Calculated properties

crystal; space group; case; theory; remark; result
UBC; #63; under biaxial strain of +2.4% in the (001) plane, other dimensions fixed; PET-OMat-S (machine-learned potential); -; "E_strain 19.64 meV/atom; ⟨σ∥⟩ (tension positive) 10.44 GPa"
AlIn6Sb7; #160; ε_[0001] = +1%, uniaxial; DFT (PBEsol); -; "E_strain 0.734 meV/atom; longitudinal stress in uniaxial tension (+) or compression (−) 0.707 GPa"
rhombohedral double perovskite BiBa2SbO6; -; under biaxial strain of +0.5% in the (0001) plane; vdW-DF2; -; "E_strain 0.442 meV/atom; ⟨σ∥⟩ (tension positive) 1.030 GPa"
Ga4As3Bi; #215; +4.5% [001]/[110] shear strain; DFT (r2SCAN); doubtful: the k-mesh, or the interpolation on it, may be too coarse; "E_strain 6.974 meV/atom; τ 2.091 GPa"
Pd3V; #194; under biaxial strain of +1.5% in the (0001) plane, other dimensions fixed; MEAM (force field); -; "E_strain 9.581 meV/atom; ⟨σ∥⟩ (tension positive) 6.733 GPa"
TiZrS4; #10; under biaxial strain of +1.5% in the (100) plane; optB88-vdW; -; "E_strain 4.849 meV/atom; ⟨σ∥⟩ (tension positive) 2.355 GPa"
MoPt3; Pm-3m; -1.5% biaxial strain in the (001) plane; MEAM (force field); -; "E_strain 4.614 meV/atom; ⟨σ∥⟩ (tension positive) -3.440 GPa"
C8H7BrO2; #2; under biaxial strain of +1% in the (001) plane; rVV10; -; "E_strain 0.048 meV/atom; ⟨σ∥⟩ (tension positive) 0.143 GPa"
Ti3MoSi4; Pmmm; -1.5% biaxial strain in the (001) plane; PET-MAD-S 1.6 (machine-learned potential); -; "E_strain 3.812 meV/atom; ⟨σ∥⟩ (tension positive) -2.679 GPa"
Al4CO4; #36; under biaxial strain of -1% in the (001) plane; PET-OMat-S (machine-learned potential); -; "E_strain 1.904 meV/atom; ⟨σ∥⟩ (tension positive) -2.405 GPa"
tetragonal tungsten bronze Nb5Li2K3O15; #127; under biaxial strain of +3% in the (110) plane; PET-OMat-S+D3(BJ) (machine-learned potential); -; "E_strain 24.44 meV/atom; ⟨σ∥⟩ (tension positive) 9.456 GPa"
CuGePS; #160; +3% [0001]/[1-100] shear strain; PET-OMAD-S (machine-learned potential); -; "E_strain 1.766 meV/atom; τ 1.008 GPa"